DFT-HSE06 predicts that the (Va_O–N_O) defect complex in monoclinic HfO2 (charge 0, spin 1/2, on the O site with 4 Hf at a mean 2.20 Å and the O site with 3 Hf at a mean 2.08 Å, about C1 symmetry, nucleus: Hf with 7 O at 2.05 to 2.25 Å, 3.37 Å from the atom with the most spin) (remark: hardly checked against measurements for such a metal; the orbital term is left out, and may be large; the isotropic part lacks core polarization) has an A_iso(¹⁷⁷Hf) of 17.2 MHz and a ¹⁷⁷Hf anisotropic hyperfine parameter b (A∥ = a + 2b) of 0.43 MHz.